Calculated properties

## BaNb7O9(001) [P4/mmm] covered by TiAlN2(110) [P4/mmm] [rock salt (100)], fit 2
r2SCAN+rVV10 results
W_sep: 2.78 J/m2
minimum distance across the interface d_min: 1.91 Å
Φ(film) − Φ(substrate): -0.565 eV

## Im-3m W(110) on P41212 TeO2(101)
r2SCAN+rVV10 with HSE06 band edges results
remark: this method failed a lab check: a barrier's change between two metals on one substrate
Schottky barrier to the conduction band: 1.73 eV
Schottky barrier to the valence band: 2.40 eV

## stack with a mixed oxide of aluminum (50%) and scandium (50%) between amorphous SiO2 and amorphous HfO2
r2SCAN meta-GGA results
remark: a learned potential made the glass
threshold voltage shift ΔV_th: -0.108 V
added stack thickness Δt: 2.04 Å
excess energy per cation over the crystalline oxide: 0.355 eV

## Fm-3m TaN(100) on F-43m TaRuSb(100)
r2SCAN+rVV10 results
minimum distance across the interface d_min: 2.05 Å
interface dipole: -0.892 eV

## Te2O5(001) [P21] covered by GdScO3(110) [Pnma]
r2SCAN+rVV10 results
W_sep: 1.82 J/m2
minimum distance across the interface d_min: 2.01 Å
interface dipole: -2.16 eV

## Ca4BiSb3 (space group P3m1, No. 156)
r2SCAN meta-GGA results
incompressibility: 38 GPa

## Pt3Sn(111) on a LiYF4(101) substrate
r2SCAN+rVV10 with HSE06 band edges results
Schottky barrier to the conduction band: 4.56 eV